Simulation summary

r2SCAN+rVV10 run on fluorinated m-HfO2(-111), F areal density 18.3 × 10¹⁴ cm⁻², top Hf atom (originally bonded to 6 F; already out on the surface, 6.3 Å from its lattice site) carrying 1 Br (the surface has 1 F fewer), reconstructed surface, 1.31 nm² cell (remark: the surface has many rebuilt forms, and lower ones may exist; the surface is metastable, as it has a lower form) finished: Bader charge q of the hafnium atom = 2.74 e, distance the Hf atom is displaced outwards = -0.01 Å, shortest bond length between the Hf atom and the surface = 2.19 Å, remaining back-bond count of the Hf atom to the surface = 3